Computed values

Within r²SCAN+rVV10, an O atom (in Cl3OW; bonded to W, and to Mo of the surface) of reacted WOCl4 (split into Cl3OW (on Mo) and Cl (on Mo)) on clean (110) surface of molybdenum (coverage = 0.89/nm2) (remark: other products may be lower) is found to have a bond length O-W of 1.82 Å, a bond length O-Mo (to the surface) of 2.01 Å and a height above the adsorbate-free surface's top heavy atom of 2.1 Å.